Calculated properties

detailed balance with unit sticking on r2SCAN+rVV10//rev-vdW-DF2 gives [CH3][N]1[SiH]2[N]([CH3])[C]12[CH3] adsorbed on Ni/Si-terminated NiSi(010) (axes b < a < c) (remark: the same calculation in rev-vdW-DF2 missed its lab check on binding energies; a pose with a barely broken bond is lower; some starts fell apart, so it may be short-lived) a log10 of the desorption rate constant in s⁻¹ (200 °C) of -18.2, a log10 of the desorption rate constant in s⁻¹ (300 °C) of -11.3 and a log10 of the desorption rate constant in s⁻¹ (400 °C) of -6.5.